First-principles data

1. CdSn2Se2Te (C2/c), C2 order with 56% unlike pairs: rev-vdW-DF2 E_form -0.41 eV/atom
2. hexagonal K3Bi (P63/mmc): PET-OMAD-S+D3(BJ) (machine-learned potential) E_form -0.41 eV/atom [observed: formation enthalpy -226.5 kJ/mol]
3. Co1 Ni3 Si4 (R3): PBEsol E_form -0.57 eV/atom
4. NaLiS2 (P-6m2): MACE-MPA-0+D3(BJ) (machine-learned potential) E_form -0.98 eV/atom
5. Ba1 Ca1 O6 Ti2 (P4mm): SCAN (remark: doubtful: it includes the strain energy of another functional's geometry) E_form -3.45 eV/atom
6. In1 Lu1 O7 Si2 (C2): PBE (remark: doubtful: it includes the strain energy of another functional's geometry) E_form -2.72 eV/atom
7. cubic double perovskite Sr2NiWO6: PBEsol E_form -2.40 eV/atom
8. La4 Ni1 O1 S6 (P6_3mc): PBE E_form -2.05 eV/atom
9. Mg1 Ni1 O2 (R-3m): r2SCAN (remark: doubtful: it includes the strain energy of another functional's geometry) E_form -2.11 eV/atom
10. Co1 Ge2 Pt3 Si2 (Pm): PET-OMat-S (machine-learned potential) E_form -0.50 eV/atom
11. Cl1 P1 W1 (P-6m2): vdW-DF-cx (remark: doubtful: it includes the strain energy of another functional's geometry) E_form -0.06 eV/atom
12. SnHgS2 (P-6m2): optB88-vdW E_form -0.20 eV/atom
13. PbAl2TiO6 (P4/mmm): AM05 (remark: doubtful: it includes the strain energy of another functional's geometry) E_form -2.34 eV/atom
14. Zn2Hg2SeSTe2 (Pmm2): PBEsol E_form -0.32 eV/atom
15. Al1 In1 Sb2 (Pmc2_1): r2SCAN+D3(BJ) (remark: doubtful: it includes the strain energy of another functional's geometry) E_form -0.20 eV/atom
16. SnO2 (P6222): LDA E_form -1.29 eV/atom [observed: SnO2 (tetragonal, P42/mnm): formation enthalpy -577.6 kJ/mol (298.15 K)]